Computed values

| compound | symmetry | case | functional | computed band gap [eV] | measured |
|---|---|---|---|---|---|
| Sc2InN3 | Immm | (010) surface, 9.2 Å film | DFT-HSE06 | 2.38 | - |
| 3C-SiC (110) surface | - | H-terminated 9.2 Å slab | PBE0@PBE | 3.63 | bulk SiC (3C, F-43m): band gap 2.36 eV (approximate) |
| WMoTe4 | C2/m | - | rev-vdW-DF2 | 0.79 | - |
| Sb2S3 | R-3m | 2D sheet, 2 monolayers | HSE06@PBE | 0.86 | bulk Sb2S3 (orthorhombic): band gap 1.7 eV (0 K, approximate) |
| GaAs (110) surface | - | slab thickness = 16.3 Å | DFT-r2SCAN | 1.13 | bulk GaAs (sphalerite, F-43m): band gap 1.42 eV (298 K) |
| ScAl2N3 | P-3m1 | - | DFT-PBE | 2.06 | - |
| HfGe2Si3N8 | Pm | - | HSE06@PBE | 4.12 | - |
| In2Ga2SSe3 | P3m1 | - | B3LYP | 1.47 | - |
| 2H-SnS2 | P-3m1 | sheet, 1 layer | HSE06@PBE | 2.38 | SnS2 (P-3m1): band gap 2.27 eV (monolayer) |
| MgCd2ZnTe3S | P1 | - | DFT-PBEsol | 1.07 | - |
| SnPb3Te2Se2 | - | 2D sheet | DFT-PBE | 0.89 | - |
| Al5PAs4 | I-4 | (100) surface, 17.8 Å film | DFT-r2SCAN | 0.51 | - |